Simulation summary

- gaseous SiCl(SH), name: chloro(sulfanyl)silicon: binary-encounter-Bethe (BEB) theory on G0W0 levels//ωB97X-D3(BJ) (remark: not checked against measurements) ⟨σ_ion v⟩ for Maxwellian electrons at kT_e = 2 eV 4e-16 m³/s, ⟨σ_ion v⟩ for Maxwellian electrons at kT_e = 3 eV 3.1e-15 m³/s, ⟨σ_ion v⟩ for Maxwellian electrons at kT_e = 5 eV 1.9e-14 m³/s, ⟨σ_ion v⟩ for Maxwellian electrons at kT_e = 10 eV 9.1e-14 m³/s
- gaseous tBuBr, name: tert-butyl bromide: binary-encounter-Bethe (BEB) theory on G0W0 levels//ωB97X-D3(BJ) (remark: not checked against measurements) ⟨σ_ion v⟩ for Maxwellian electrons at kT_e = 2 eV 3.8e-16 m³/s, ⟨σ_ion v⟩ for Maxwellian electrons at kT_e = 3 eV 3.3e-15 m³/s, ⟨σ_ion v⟩ for Maxwellian electrons at kT_e = 5 eV 2.2e-14 m³/s, ⟨σ_ion v⟩ for Maxwellian electrons at kT_e = 10 eV 1.1e-13 m³/s
- gaseous Re(OH), name: hydroxorhenium: binary-encounter-Bethe (BEB) theory on G0W0 levels//ωB97X-D3(BJ) (remark: not checked against measurements) ⟨σ_ion v⟩ for Maxwellian electrons at kT_e = 2 eV 9.8e-16 m³/s, ⟨σ_ion v⟩ for Maxwellian electrons at kT_e = 3 eV 5e-15 m³/s, ⟨σ_ion v⟩ for Maxwellian electrons at kT_e = 5 eV 2.2e-14 m³/s, ⟨σ_ion v⟩ for Maxwellian electrons at kT_e = 10 eV 8.5e-14 m³/s
- gaseous Ge(NH2)(dmamp), name: amido(1-dimethylamino-2-methyl-2-propoxo)germanium: binary-encounter-Bethe (BEB) theory on Hartree-Fock orbitals with an ωB97M-V threshold (remark: not checked against measurements) ⟨σ_ion v⟩ for Maxwellian electrons at kT_e = 2 eV 8.9e-16 m³/s, ⟨σ_ion v⟩ for Maxwellian electrons at kT_e = 3 eV 5.6e-15 m³/s, ⟨σ_ion v⟩ for Maxwellian electrons at kT_e = 5 eV 3.3e-14 m³/s, ⟨σ_ion v⟩ for Maxwellian electrons at kT_e = 10 eV 1.7e-13 m³/s